Computed values

Within r2SCAN, a Zn atom (bonded to 4 O; 2.52 Å from the defect) at interstitial H (charge -1; as H on metal; nearest metals Zn at 1.6 Å, In at 2.0 Å, Zn at 2.5 Å, Zn at 2.5 Å and Ga at 3.0 Å) in amorphous InGaZnO4 (remark: such values missed their lab check; a learned potential made the glass; usually not the lowest form at this charge) is found to have an electric quadrupole interaction constant C_Q(⁶⁷Zn) of -15.8 MHz and an EFG asymmetry parameter η of 0.55.